{"formula": "ordered ZrIn0.5Al0.375Ga0.125", "sg": "I4/mmm", "xc": "WC", "density of states N(E) averaged over approximately EF ± 0.4 eV [states/eV per atom]": 0.649}
{"formula": "Co6SnTeSe", "sg": "I4mm", "case": "spin-polarized, FM", "xc": "r2SCAN meta-GGA", "density of states N(E) averaged over approximately EF ± 0.4 eV [states/eV per atom]": 0.729, "spin polarization near the Fermi level [%]": -40.14, "largest atomic spin magnetic moment [μ_B]": 1.840}
{"formula": "BaLi2GeS4", "sg": "P-421m", "xc": "DFT-LDA", "density of states N(E) averaged over approximately EF ± 0.4 eV [states/eV per atom]": 0.316}
{"formula": "ordered YSi1.25Ge0.75", "sg": "C2", "case": "lattice fixed to that of Y4Sn3Si5", "xc": "r2SCAN+SOC", "density of states N(E) averaged over approximately EF ± 0.4 eV [states/eV per atom]": 0.403}
{"formula": "ordered ZrS1.25Se0.5Te0.25", "sg": "P3m1", "case": "external pressure of 6 GPa", "xc": "DFT-LDA", "remark": "doubtful: the average over energy may be far from the value at the Fermi level itself, and can even change the other way", "density of states N(E) averaged over approximately EF ± 0.4 eV [states/eV per atom]": 0.462}
{"formula": "Sc2MnAgC", "sg": "P4/mmm", "case": "+1.5% shear strain between [001] and [110]", "xc": "r2SCAN meta-GGA", "density of states N(E) averaged over approximately EF ± 0.4 eV [states/eV per atom]": 0.478, "largest atomic spin magnetic moment [μ_B]": 3.367, "E(ε) − E(0) [meV atom⁻¹]": 0.719, "τ [GPa]": 0.937}
{"formula": "Ta4WSSe9", "sg": "R3m", "xc": "DFT-LDA", "density of states N(E) averaged over approximately EF ± 0.4 eV [states/eV per atom]": 0.548}
{"formula": "Pt2Al", "sg": "Pnma", "xc": "r2SCAN+rVV10", "density of states N(E) averaged over approximately EF ± 0.4 eV [states/eV per atom]": 0.349}